Computed values

trigonal Ca₃SeS₂(10-11) surface in P-3m1, No. 164, terminated by half a layer of Ca, with S, Ca and Se beneath, from the bulk band edges by HSE → ionization potential 4.86 eV
trigonal ordered Mg₀.₈Cd₀.₂S(10-10) surface in P3m1, No. 156, Mg₃Cd₂S₅-terminated, with Mg₅S₅ beneath, from the bulk band edges by HSE → ionization potential 6.64 eV
Tl2Te3 in C2/c, (100) surface, ending in Te over Tl, from the bulk band edges by r2SCAN+rVV10 → ionization potential 4.90 eV
rhombohedral Ba₃Sc₄O₉(01-12) surface in R-3, No. 148, O-terminated, with Ba beneath, from the bulk band edges by HSE → ionization potential 5.11 eV
monoclinic Nd₃Si₂S₈Br(001) surface in C2/c, No. 15, Si-terminated, with S beneath, from the bulk band edges by HSE (remark: 4f levels left out) → ionization potential 6.78 eV
orthorhombic BeSnAsP(001) surface in I2₁2₁2₁, No. 24, terminated by half a layer of As, with BeSn beneath, from the bulk band edges by r²SCAN → ionization potential 5.25 eV
cubic FeSi₆₄(110) surface in P-43m, No. 215, terminated by 16 Si, with 16 Si and 16 Si beneath, from the bulk band edges by r²SCAN → ionization potential 5.23 eV
orthorhombic RbF·H₂O(101) surface in Pnma, No. 62, F-terminated, with RbH₂ beneath, from the bulk band edges by r²SCAN → ionization potential 7.36 eV
orthorhombic CuGaTeSe(101) surface in I2₁2₁2₁, No. 24, Cu-terminated, with Se beneath, from the bulk band edges by r2SCAN+rVV10 → ionization potential 4.92 eV
orthorhombic BaAg₂Te₂(001) surface in Pnma, No. 62, Te-terminated, with Ag beneath, from the bulk band edges by r2SCAN+rVV10 → ionization potential 5.11 eV
trigonal La₂TeS₂(10-10) surface in P-3m1, No. 164, terminated by half a layer of Te, with LaS beneath, from the bulk band edges by r2SCAN+rVV10 → ionization potential 5.62 eV
trigonal SrRh₂O₆(0001) surface in P-31m, No. 162, terminated by half a layer of Sr, with 3 O beneath, from the bulk band edges by r²SCAN → ionization potential 3.63 eV
K2HgCl4·H2O in Pbam, (001) surface, ending in HgO over 2 Cl, from the bulk band edges by r²SCAN → ionization potential 7.59 eV
monoclinic MnCr₂Se₄(110) surface in C2/m, No. 12, Se-terminated, with Cr beneath, from the bulk band edges by HSE → ionization potential 5.83 eV
monoclinic Zn₂WO₄(110) surface in C2/c, No. 15, Zn-terminated, with O beneath, from the bulk band edges by r2SCAN+U → ionization potential 4.24 eV
trigonal BaAlSiH(10-10) surface in P3m1, No. 156, AlH-terminated, with Si beneath, from the bulk band edges by HSE → ionization potential 5.83 eV
quartz-type GaAsO₄(10-11) surface, terminated by half a layer of Ga, with GaO beneath, from the bulk band edges by HSE → ionization potential 10.16 eV
monoclinic Mg₂TaN₃(20-1) surface in C2/c, No. 15, Mg₂TaN₃-terminated, with Mg₂TaN₃ beneath, from the bulk band edges by r²SCAN → ionization potential 4.78 eV
rhombohedral Ca₃CoIrO₆(10-11) surface in R-3c, No. 167, O-terminated, with CaCo beneath, from the bulk band edges by r²SCAN → ionization potential 3.74 eV
CaP in P-62m, (11-20) surface, ending in 2 Ca over Ca and 6 P, from the bulk band edges by r²SCAN (remark: The ionisation energy lies outside the usual range, so it may be wrong) → ionization potential 2.08 eV
monoclinic Bi₃AsS₆(001) surface in P2₁/m, No. 11, S-terminated, with Bi and S beneath, from the bulk band edges by HSE → ionization potential 5.72 eV
orthorhombic Y₃MoO₇(110) surface in C222₁, No. 20, terminated by half a layer of O, with 2 O, 2 Y, 2 Y, 2 O, 2 O and 3 O beneath, from the bulk band edges by HSE → ionization potential 5.40 eV
rhombohedral CdGaSbS(01-18) surface in R3m, No. 160, GaSb-terminated, with CdS beneath, from the bulk band edges by HSE → ionization potential 4.99 eV
monoclinic ordered Hf₀.₅Ti₀.₅O₂(010) surface in P2/c, No. 13, terminated by 2 O, with Hf beneath, from the bulk band edges by r²SCAN → ionization potential 8.28 eV
BaTe2F10 in C2/c, (100) surface, ending in F over F and Te, from the bulk band edges by HSE → ionization potential 8.31 eV
tetragonal Sr₃SiO₅(112) surface in I4/mcm, No. 140, terminated by half a layer of Sr, with O beneath, from the bulk band edges by HSE → ionization potential 3.34 eV
Ge(SO3)2 in P21/c, (001) surface, ending in half a plane of O over S, O, O, Ge, O, O, S and 2 O, from the bulk band edges by r²SCAN → ionization potential 8.90 eV
tetragonal Ga₂SnTe(001) surface in I-42d, No. 122, terminated by half a layer of Ga, with SnTe beneath, from the bulk band edges by r2SCAN+rVV10 → ionization potential 4.43 eV
monoclinic Na₂Ni(SO₄)₂·4H₂O(001) surface in P2₁/c, No. 14, O-terminated, with H beneath, from the bulk band edges by HSE → ionization potential 8.03 eV
tetragonal Mg₂CdZnS₄(102) surface in I-42m, No. 121, Mg₂CdZnS₄-terminated, with Mg₂CdZnS₄ beneath, from the bulk band edges by r²SCAN → ionization potential 6.58 eV
GeSb2Te4 in Pbam, (010) surface, ending in Te over Sb, from the bulk band edges by HSE → ionization potential 4.50 eV
orthorhombic Sr₆Co(CN₂)₂N₃(110) surface in P2₁2₁2, No. 18, Sr-terminated, with N beneath, from the bulk band edges by r²SCAN (remark: The ionisation energy lies outside the usual range, so it may be wrong) → ionization potential 1.77 eV